Simulation summary

clean ruthenium (0001) surface, reaction Ru(EtCp)2 → C14H17Ru* + H* (by C-H scission; Ru(EtCp)2 = bis(ethylcyclopentadienyl)ruthenium) at a full inhibitor layer of 3-hexyne (bound by hexyne → C6H9* + ½ H2; 3.2 per nm²), less one molecule per cell,, cell footprint 1.57 nm² / r2SCAN+rVV10 / QTAIM charge of the reacting Ru atom at the transition state 0.12 e / QTAIM charge of the reacting C atom at the transition state -0.17 e / QTAIM charge of the reacting H atom at the transition state -0.04 e